First-principles data

DFT (r2SCAN) gives Pd6Sn2Sb (#189) a states at the Fermi level of 0.22 per eV per atom.
DFT (r2SCAN) predicts that CaFe2Ge2 (C2/m) has a states at the Fermi level of 0.35 per eV per atom.
DFT (r2SCAN) gives YPdZnGe2 (#119) a states at the Fermi level of 0.20 per eV per atom.
DFT (r2SCAN) predicts that CaY3Au2 (#26) has a states at the Fermi level of 0.85 per eV per atom.
DFT (r2SCAN) gives NbRhZn (Imm2) a states at the Fermi level of 0.52 per eV per atom.
DFT (r2SCAN) predicts that GeSi2P4 (P-42m) has a states at the Fermi level of 0.009 per eV per atom.
DFT (r2SCAN) gives BaSn2 (#141) a states at the Fermi level of 0.46 per eV per atom.
DFT (r2SCAN) gives V2Ga (#63) a states at the Fermi level of 0.66 per eV per atom.
DFT (r2SCAN) gives Ni4Ir2Pt3 (C2/m) a states at the Fermi level of 0.96 per eV per atom.
DFT (r2SCAN) gives YTaSn (#129) a states at the Fermi level of 0.39 per eV per atom.
DFT (r2SCAN) gives Mn3Si4 (I4/mmm) a states at the Fermi level of 0.40 per eV per atom.
DFT (r2SCAN) gives Y3PtAl5 (#189) a states at the Fermi level of 0.27 per eV per atom.